Task: estimate the PET-OMat-S (machine-learned potential) result for a cubic silver(311) slab (space group No. 225) (4.9 Å film).
Answer: γ$_{surf}$ 0.84 J m⁻²
Measurements on Ag (Fm-3m) find a mean surface energy of 1.1 J/m² (solid-vapour, at the melting point).

Task: estimate the r2SCAN result for a monoclinic Hg$_2$ORb$_4$(110) slab (space group No. 12) (8.2 Å film).
Answer: γ$_{surf}$ 0.16 J m⁻²

Task: estimate the rev-vdW-DF2 result for a tetragonal Ir$_2$Ti$_3$W(110) slab (space group No. 123) (8.8 Å film) (remark: doubtful: it includes the strain energy of another functional's geometry).
Answer: γ$_{surf}$ 2.55 J m⁻²

Q: What does MS-B86bl give for the (110) surface of Ca3Mg4Sc (space group P4/mmm) (13.4 Å film) (remark: doubtful: it includes the strain energy of another functional's geometry)?
A: The γ$_{surf}$ is 0.66 J m⁻².

Task: estimate the HSE06 result for the (100) surface of Mg2LaPd (space group Cmcm) (10.7 Å film) (remark: doubtful: it includes the strain energy of another functional's geometry).
Answer: γ$_{surf}$ 0.98 J m⁻²

Q: What does LDA give for the (10-10) surface of KBiTe2 (space group R-3m) (7.8 Å film) (remark: doubtful: it includes the strain energy of another functional's geometry)?
A: The γ$_{surf}$ is 0.47 J m⁻².

Q: What does PET-OMAD-S (machine-learned potential) give for a rhombohedral CGaTi$_2$(11-20) slab (space group No. 160) (6.1 Å film)?
A: The γ$_{surf}$ is 2.36 J m⁻².

Task: estimate the PET-OMAD-S (machine-learned potential) result for a monoclinic AgBiSn$_2$(010) slab (space group No. 11) (13.0 Å film).
Answer: γ$_{surf}$ 0.52 J m⁻²

Task: estimate the PBEsol result for a tetragonal NiSiZr(001) slab (space group No. 129) (12.7 Å film).
Answer: γ$_{surf}$ 1.92 J m⁻²

Q: What does HISS give for an orthorhombic Ag$_2$AsS$_4$Tl(010) slab (space group No. 23) (13.6 Å film) (remark: doubtful: it includes the strain energy of another functional's geometry)?
A: The γ$_{surf}$ is 0.15 J m⁻².

Q: What does r2SCAN give for an orthorhombic SeTe(001) slab (space group No. 19) (11.0 Å film) (remark: doubtful: it includes the strain energy of another functional's geometry)?
A: The γ$_{surf}$ is 0.05 J m⁻².

Task: estimate the PBEsol result for a tetragonal CaCoF$_4$(001) slab (space group No. 88) (5.5 Å film).
Answer: γ$_{surf}$ 0.49 J m⁻²

Q: What does HSE06 give for a hexagonal Pd$_5$Pt(11-20) slab (space group No. 187) (8.2 Å film) (remark: doubtful: it includes the strain energy of another functional's geometry)?
A: The γ$_{surf}$ is 1.63 J m⁻².

Q: What does HISS give for an orthorhombic Al$_2$HfPd$_8$(001) slab (space group No. 71) (12.2 Å film) (remark: doubtful: it includes the strain energy of another functional's geometry)?
A: The γ$_{surf}$ is 1.50 J m⁻².

Q: What does HSE06 give for an orthorhombic AlHfRh(001) slab (space group No. 62) (11.2 Å film) (remark: doubtful: it includes the strain energy of another functional's geometry)?
A: The γ$_{surf}$ is 2.03 J m⁻².

Q: What does HSE06 give for a tetragonal ordered Ba$_{0.25}$Sr$_{0.75}$S(110) slab (space group No. 123) (9.1 Å film)?
A: The γ$_{surf}$ is 0.37 J m⁻².

Task: estimate the PET-OMAD-S (machine-learned potential) result for a beta-Mn-type Al$_2$CMo$_3$(001) slab (6.8 Å film).
Answer: γ$_{surf}$ 2.62 J m⁻²

Q: What does BEEF-vdW give for a hexagonal AgAl$_3$Ge$_2$Y$_3$(10-10) slab (space group No. 189) (18.1 Å film) (remark: doubtful: it includes the strain energy of another functional's geometry)?
A: The γ$_{surf}$ is 1.14 J m⁻².

Task: estimate the PBEsol result for a hexagonal C$_2$SV$_4$Zn(11-20) slab (space group No. 187) (4.5 Å film).
Answer: γ$_{surf}$ 2.50 J m⁻²

Task: estimate the MACE-MPA-0 (machine-learned potential) result for a trigonal CoFe$_2$(11-20) slab (space group No. 164) (7.9 Å film).
Answer: γ$_{surf}$ 2.50 J m⁻²

Q: What does r2SCAN give for the (100) surface of NaHgPS4 (space group I-4) (9.5 Å film) (remark: doubtful: the cells may differ in a second way, such as a distortion that only some of them made, so their differences needn't come from the stated change)?
A: The γ$_{surf}$ is 0.13 J m⁻².

Task: estimate the PET-MAD-S 1.6 (machine-learned potential) result for the (100) surface of La2PdZn (space group P21/m) (11.1 Å film).
Answer: γ$_{surf}$ 0.70 J m⁻²

Task: estimate the PET-MAD-S 1.6 (machine-learned potential) result for a tetragonal IrTa$_4$(100) slab (space group No. 87) (10.7 Å film).
Answer: γ$_{surf}$ 2.64 J m⁻²

Task: estimate the PBEsol result for a tetragonal CuInSn$_2$(110) slab (space group No. 123) (6.8 Å film).
Answer: γ$_{surf}$ 0.39 J m⁻²